DFT results

| Formula | Space group | System | Method | Remark | Result |
|---|---|---|---|---|---|
| Sr3Au4Cu2 | C2/m | (110) facet, 8.3 Å slab | HSE06 | doubtful: it includes the strain energy of another functional's geometry | surface energy 0.73 J/m2 |
| Ti5Ge3 | P63/mcm | vanadium replacing Ti (8-fold site), on 1 of 20 sublattice sites | r2SCAN+SOC | - | density of states within about 0.4 eV of the Fermi level 0.673 states/eV per atom |
| InGa3N2As2 | P3m1 | (11-20) surface, 7.2 Å film | HSE03 | - | electron affinity 4.11 eV |
| Zr3ScIr6In4 | Pm | - | HSE06 | doubtful: it includes the strain energy of another functional's geometry | energy of mixing from Sc2Ir3In2 and Zr2Ir3In2 in the R3m structure 3.516 meV/atom |